Simulation summary

a Si dangling bond (backed by three Si) near the interface of HfSiO4 on Si(001), 0.6 Å into the Si from interface 1, the upper (001) face of Si against HfSiO4, total charge 0, reaction: Si• + HF → Si-F + H
functional: r2SCAN
remark: one path at one site in one model; the released atom ends up bonded, not free; more than one step, with one saddle converged; only H's modes are counted; not checked against measurements
change in forward barrier height due to zero-point energy, for hydrogen: -0.177 eV
change in forward barrier height due to zero-point energy, deuterated: -0.125 eV
ΔZPE‡_rev (H): 0.019 eV
zero-point energy correction to the reverse barrier for deuterium: 0.014 eV
ΔZPE of reaction for H: -0.196 eV
ΔE<sub>ZPE</sub> (reaction, D): -0.139 eV

non-crystalline InGaZnO<sub>4</sub>, O atom (bonded to 1 Ga and 2 Zn; 3.22 Å from the defect) at an O vacancy holding two H (charge 0; as two H on metals; the missing O was bonded to 2 In, 1 Ga and 1 Zn; nearest metals Ga at 2.1 Å, In at 2.2 Å, Zn at 2.3 Å, In at 2.5 Å and Zn at 3.2 Å)
functional: r2SCAN
remark: not checked against measurements; a learned potential made the glass; with the core hole its sign may differ
initial-state O 1s core-level binding energy shift relative to the O average in the defect-free film: -1.02 eV
change in the atom's initial-state O 1s binding energy on introducing the defect: 0.01 eV

2×1-reconstructed (100) face of silicon with each row consisting of identically oriented NH<sub>2</sub>–Si–Si–H dimers, band of the bend of NH bonded to two Si (the higher in wavenumber of 2 such; one mode per cell) at the reacting site after the step N-H* + SiMe3(NMe2) → N-SiMe3* + HNMe2, 1.2 nm² surface cell
functional: r2SCAN+rVV10
remark: the product may have lower forms
vibrational frequency in the harmonic approximation: 1242 cm^-1

subsurface H interstitial at the Si-terminated IrSi(011) surface, axes b < a < c, the most weakly bound atom of an adsorbed layer of 10.2 H atoms/nm² (8 per cell), with the others left on the surface, most stable site up to 2.15 Å deep
functional: rev-vdW-DF2
maximum displacement of a substrate atom due to all H atoms in the supercell: 0.30 Å
substrate deformation energy per supercell caused by all its H atoms: 0.95 eV

hydroxyl-covered anatase TiO<sub>2</sub>(001) with a terminal OH density of 4.7 × 10¹⁴ cm⁻², Hf atom (in Cl3Hf; bonded to 3 Cl, and to 2 O of the surface) of the adsorbed product of the step O-H* + HfCl4 → O-HfCl3* + HCl, at a coverage of 0.78/nm²
functional: PBEsol ΔSCF on r2SCAN+rVV10 geometries
remark: its lab check passed, but had no case like this; the real surface's full reconstruction is left out; its calibration, in a metal, may not carry over; the product may have lower forms; less sure for a transition metal in a compound
Hf 4f7/2 XPS peak position on a binding-energy scale zeroed at the adsorbate-free surface's vacuum level and calibrated with one measured line: 21.94 eV

bare Mo(110) surface, one impact of a neutral 25 eV Ar atom, incident along the normal, on a line that passes 0.87 Å from Mo at the top and 0.84 Å from Mo 2.1 Å below the top, slab at 0 K, at the moment of the greatest force on the projectile
functional: r2SCAN+rVV10 on r2SCAN geometries
remark: not checked against measurements; one trajectory, not a mean
potential energy V (zero for the slab at rest with the projectile far away): 14.49 eV

4H-SiC (P6<sub>3</sub>mc, #186), zirconium substituting for carbon (Zr<sub>C</sub>), 4H crystal, defect of charge +2, Zr sitting off the k-type C lattice site, carrier-phonon scattering omitted, orientation-averaged
functional: PBEsol (partly with r2SCAN force constants) + T-matrix and Boltzmann transport
remark: the same calculation in r2SCAN missed its lab check on dopants that give free carriers; the defect's scattering is probably a little low; rough, as it's largely extrapolated to long waves; from a small supercell, whose images affect the defect strongly
phonon thermal conductivity at 300 K and a defect density of 1 × 10²¹ cm⁻³: 38.8 W/m-K

dissociative electron attachment to gas-phase AuCl(CO) yielding Au(CO)⁻ + Cl
functional: PBE0-D3(BJ)//ωB97X-D3(BJ)
remark: not checked against measurements
thermochemical threshold E<sub>th</sub>(0 K): 3.09 eV

a-SiO<sub>2</sub> slab with 4.1 surface OH per nm², reaction O-H* + Ru(EtCp)2 → O-Ru(EtCp)* + EtCpH (Ru(EtCp)2 = bis(ethylcyclopentadienyl)ruthenium) at a full inhibitor layer of trimethoxy(phenyl)silane (bound by SiPh(OMe)3 + H* → SiC8H11O2* + CH4O; 2.1 per nm²), surface cell area 1.45 nm², p = 10 Pa
functional: transition-state theory on ωB97M-V//r2SCAN+rVV10
remark: not checked against measurements; one patch of a glass that a learned potential made; the slab has a lower form; with estimated vibrations
Arrhenius parameter E<sub>a</sub> for the rate constant from the adsorbed state at 250 °C: 3.03 eV
common logarithm of the forward reaction rate coefficient (per second, from the adsorbed state) at 250 °C: -18.1
log10 of the back-reaction rate constant in s⁻¹ at 250 °C: 4.2
Arrhenius desorption energy E<sub>des</sub> of the gaseous product, T = 250 °C: 0.50 eV
lg(k<sub>des</sub>/s⁻¹) for gaseous product desorption, T = 250 °C: 12.9
log10 of the fraction of impinging molecules that react at 250 °C: -29.0

hydroxylated m-HfO<sub>2</sub>(-111) slab with 2.3 singly coordinated and 2.3 bridge-bonded OH groups per nm² of surface, C atom (bonded to 2 H, C and Ru) of intact adsorbed (2,4-dimethylpentadienyl)(ethylcyclopentadienyl)ruthenium, at a coverage of 0.76/nm²
functional: r2SCAN ΔSCF on r2SCAN+rVV10 geometries
remark: not checked against measurements
core-level C 1s binding-energy shift (relative to C bonded to 2 H, C and Ru in gaseous Ru(EtCp)(dmpd)): -0.13 eV
initial-state part of the C 1s shift (relative to C bonded to 2 H, C and Ru in gaseous Ru(EtCp)(dmpd)): 0.80 eV
final-state (screening) part of the C 1s shift (relative to C bonded to 2 H, C and Ru in gaseous Ru(EtCp)(dmpd)): -0.93 eV

La-substituted wurtzite GaN (33.3% cation-site substitution), (0001) layer biaxially strained by +2%, one Ga<sub>32</sub>La<sub>16</sub>N<sub>48</sub> quasirandom cell, no configurational averaging
functional: r2SCAN+rVV10
remark: not checked against measurements
longitudinal wave velocity along the c axis at constant electric displacement: 5.52 km s⁻¹

bare (0001) surface of α-Al<sub>2</sub>O<sub>3</sub>, surface Al atom (bonded to 3 O, and to Cl of the adsorbate; 0.5 Å above the adsorbate-free surface's top heavy atom) beside reacted Si2Cl6 (split into Cl5Si2 (on Al and O) and Cl (on Al)), at a coverage of 0.73/nm²
functional: r2SCAN ΔSCF on r2SCAN+rVV10 geometries
remark: its lab check passed, but had no case like this; other products may be lower
aluminum 2p3/2 core-electron binding energy shift (ΔCEBE) from the same level in the substrate: 0.12 eV
initial-state component of the Al 2p3/2 binding energy shift with respect to the substrate line: -0.06 eV
core-hole screening contribution to the Al 2p3/2 BE shift relative to the substrate signal: 0.18 eV